Cu in Fm-3m, Mo-O pair (Mo on Cu's site and interstitial O), 108-site supercell, 1.91 Å apart, sharing 4 host neighbours, O beside 5 Cu by r²SCAN => change in total relaxation volume on association of the two defects 0.1 Å³, largest shift in position of any host atom 0.22 Å, Mo Bader charge 0.81 e, closest Mo-Cu contact 2.54 Å, Mo off-site displacement 0.10 Å, O Bader charge -1.14 e
180° domain boundary on (314̄0) in wurtzite GaN, kinked IDB*, kink spacing 3½ cells, migrating by kink motion, +3% biaxial strain perpendicular to the polar axis by HSE06 on r²SCAN+rVV10 geometries (remark: not checked against measurements) => domain wall formation energy per unit area 288.7 mJ/m², activation energy per unit area for moving the entire domain wall one step 124.1 mJ/m²
Hf₀.₅Zr₀.₅O₂:Ni (Pca2₁, 6.25% cation-site substitution, 3.12% of O sites vacant for charge balance), at zero stress, single quasirandom Hf₁₅Zr₁₅Ni₂O₆₂ supercell without domain walls, tensor axes: 1 long axis, 3 along P (P = 0 in fluorite) by GGA-PBEsol (remark: not checked against measurements) => elastic constant C11 340 GPa, elastic constant C22 359 GPa, elastic constant C33 370 GPa, elastic constant C23 129 GPa, elastic constant C13 113 GPa, elastic constant C12 139 GPa
amorphous Ga-Zn oxide (Ga:Zn = 2:1), O atom (bonded to 4 Ga; 3.64 Å from the defect) at interstitial H (charge -1; as a hydroxyl; nearest metals Ga at 2.4 Å, Ga at 2.4 Å, Ga at 2.5 Å, Ga at 2.5 Å and Ga at 2.6 Å) by r²SCAN (remark: such values missed their lab check; a learned potential made the glass; metals trap two of the electrons, and in HSE06 such forms are almost never as stable as charge +1) => electric quadrupole coupling constant C_Q of the O-17 nucleus 4.25 MHz, quadrupole asymmetry parameter η 0.49
Br⁻ production by DEA to gas-phase NiClBr with NiCl as the neutral fragment by r²SCAN-D4//ωB97X-D3(BJ) (remark: not checked against measurements) => thermochemical threshold E_th(0 K) 0.44 eV
Ru(0001)-p(2×2)-O (θ = 1/4, hcp sites), C atom (in C2H5; bonded to 3 H and C) of the adsorbed product of the step ZnEt2 → ZnEt* + Et*, coverage = 0.99/nm2 by r²SCAN ΔSCF on r²SCAN+rVV10 geometries (remark: its lab check passed, but had no case like this; the product may have lower forms) => C 1s binding energy (referenced to the Fermi level, calibrated to one measured line) 284.35 eV
β-phase Si₃N₄ (0001) surface with areal densities of 6.0 NH₂/nm² and 6.0 NH/nm², band of the bend of NH bonded to two Si (the 2nd highest in wavenumber of 3 such; one mode per cell) at the reacting site after the step N-H* + SiMe2(NMe2)2 → N-SiMe2(NMe2)* + HNMe2, computational cell 1.5 nm² in area by r²SCAN+rVV10 (remark: not checked against measurements; the product may have lower forms) => absolute IR intensity A per cell (E-field perpendicular to the surface) 0.1 km/mol
the gas-phase dissociation HNCO⁻ → NCO⁻ + H, parent molecule: isocyanic acid by ωB97M-V//ωB97X-D3(BJ) (remark: not checked against measurements; the ion is at best metastable) => dissociation energy at 0 K 0.70 eV